Simulation summary

C2H3K2O5P (P21/c) / r2SCAN+rVV10 / theoretical smallest direct band-gap energy E_g,dir 5.72 eV
triclinic divanadium trisulfide (P-1) / HSE / theoretical smallest direct band-gap energy E_g,dir 0.71 eV
monoclinic La13Gd3O24 (C2) / HSE / theoretical smallest direct band-gap energy E_g,dir 5.10 eV
Cs3Pm3PuS8 (R-3m) / HSE (remark: 4f levels left out) / theoretical smallest direct band-gap energy E_g,dir 2.13 eV
paraelectric hexagonal YGaO3 / HSE / theoretical smallest direct band-gap energy E_g,dir 4.68 eV / theoretical band gap with SOC 4.38 eV
Ag4MnSb2S6 (P21/c) / HSE / theoretical smallest direct band-gap energy E_g,dir 2.20 eV / theoretical band gap with SOC 2.09 eV
monoclinic Na2Ca3Cl8 (C2/m) / HSE / theoretical smallest direct band-gap energy E_g,dir 6.86 eV / theoretical band gap with SOC 6.85 eV
Sr4SeS3 (P4/mmm) / HSE / theoretical smallest direct band-gap energy E_g,dir 3.26 eV / theoretical band gap with SOC 3.15 eV / theoretical min. direct gap (incl. SOC) 3.15 eV
cubic Cs2PbBr6 (Fm-3m) / HSE / theoretical smallest direct band-gap energy E_g,dir 1.12 eV / theoretical band gap with SOC 1.04 eV / theoretical min. direct gap (incl. SOC) 1.04 eV
trigonal TbErGeBr2 (P3m1) / HSE (remark: 4f levels left out) / theoretical smallest direct band-gap energy E_g,dir 0.89 eV
RaBe2As2 (I4/mmm) / HSE / theoretical smallest direct band-gap energy E_g,dir 1.03 eV / theoretical band gap with SOC 0.70 eV / theoretical min. direct gap (incl. SOC) 0.88 eV
monoclinic Na2DySbTe4 (P2/m) / r2SCAN+rVV10 (remark: 4f levels left out) / theoretical smallest direct band-gap energy E_g,dir 1.47 eV / theoretical band gap with SOC 1.12 eV / theoretical min. direct gap (incl. SOC) 1.28 eV
tetragonal Sr2OSe (P4/nmm) / HSE / theoretical smallest direct band-gap energy E_g,dir 3.42 eV / theoretical band gap with SOC 3.36 eV
rhombohedral strontium hafnium sulfide (R3c) / HSE / theoretical smallest direct band-gap energy E_g,dir 2.30 eV / theoretical band gap with SOC 2.20 eV / theoretical min. direct gap (incl. SOC) 2.20 eV
triclinic C9H9Br3 (P-1) / HSE / theoretical smallest direct band-gap energy E_g,dir 4.37 eV / theoretical band gap with SOC 4.26 eV
rhombohedral Ni2Fe3Nb(PO4)6 (R3) / HSE / theoretical smallest direct band-gap energy E_g,dir 4.05 eV
monoclinic Tl2ThSnTe4 (P2/m) / r2SCAN+rVV10 / theoretical smallest direct band-gap energy E_g,dir 0.95 eV / theoretical band gap with SOC 0.76 eV
monoclinic K2YAcSe4 (P2/m) / r2SCAN+rVV10 / theoretical smallest direct band-gap energy E_g,dir 2.49 eV / theoretical band gap with SOC 2.32 eV
monoclinic GeSb4S7 (P21/m) / HSE / theoretical smallest direct band-gap energy E_g,dir 1.75 eV / theoretical band gap with SOC 1.59 eV / theoretical min. direct gap (incl. SOC) 1.71 eV
rhombohedral C21H21OP (R3) / HSE / theoretical smallest direct band-gap energy E_g,dir 5.04 eV / theoretical band gap with SOC 5.02 eV
rhombohedral ordered W0.5Mo0.5O3 (R3m) / HSE / theoretical smallest direct band-gap energy E_g,dir 3.29 eV / theoretical band gap with SOC 3.18 eV / theoretical min. direct gap (incl. SOC) 3.21 eV
orthorhombic La3NBr6 (Pbca) / HSE / theoretical smallest direct band-gap energy E_g,dir 4.30 eV / theoretical band gap with SOC 4.26 eV
Rb2SrPaTe4 (P2/m) / HSE / theoretical smallest direct band-gap energy E_g,dir 2.08 eV
MnGaAlSe4 (I-4) / HSE / theoretical smallest direct band-gap energy E_g,dir 3.01 eV
N3H (Cc) / HSE / theoretical smallest direct band-gap energy E_g,dir 5.46 eV / theoretical band gap with SOC 5.43 eV
C12H21F2NO3S (P21) / HSE / theoretical smallest direct band-gap energy E_g,dir 5.67 eV / theoretical band gap with SOC 5.67 eV
KBiMnCl6 (P-31c) / HSE / theoretical smallest direct band-gap energy E_g,dir 4.76 eV / theoretical band gap with SOC 3.75 eV
monoclinic Na3UPu2S6 (C2/m) / HSE / theoretical smallest direct band-gap energy E_g,dir 0.79 eV
monoclinic PbGa2Br8 (C2/m) / HSE / theoretical smallest direct band-gap energy E_g,dir 4.35 eV / theoretical band gap with SOC 3.68 eV / theoretical min. direct gap (incl. SOC) 3.91 eV
trigonal Cs6V3Br14 (P3) / r2SCAN+U+rVV10 / theoretical smallest direct band-gap energy E_g,dir 0.25 eV
thortveitite-type indium pyrosilicate / GW (G₀W₀@r2SCAN) / theoretical smallest direct band-gap energy E_g,dir 5.78 eV / quasi-particle pole strength at the valence band top 0.79 / CBM quasiparticle weight Z 0.85 / theoretical band gap with SOC 5.71 eV / theoretical min. direct gap (incl. SOC) 5.78 eV
triclinic C28H40NiO2P2 (P-1) / HSE / theoretical smallest direct band-gap energy E_g,dir 3.77 eV / theoretical band gap with SOC 3.74 eV